Calculated properties

ordered Hf0.5Zr0.5O2 (Pc), Ga–N defect pair (Ga_Hf–N_O), polar orthorhombic phase, Hf and Zr in alternate (001) planes, charge +1, spin 1/2, on the O site with 2 Hf and 1 Zr at a mean 2.11 Å, about C1 symmetry, nucleus: Ga with 4 O at 1.86 to 2.15 Å and 1 N at 1.92 Å, part of the defect, 1.92 Å from the atom with the most spin by PBEsol on HSE06 geometries (remark: the isotropic part lacks core polarization) → gallium-69 contact hyperfine constant -154 MHz, dipolar hyperfine coupling T(⁶⁹Ga) (A∥ = A_iso + 2T) 2.95 MHz
Ru2Al3 (I4/mmm), Zn diffusion by exchange with a vacancy, on the Ru sublattice, in a pair with one Ru vacancy by r2SCAN meta-GGA → net Bader charge of the Zn atom in the transition state -0.67 e, Zn magnetic moment at the saddle point 0 μB, relaxation volume at the saddle point 6.1 Å3, minimum Zn-Al distance at the transition state 2.59 Å, minimum Zn-Ru distance at the transition state 2.82 Å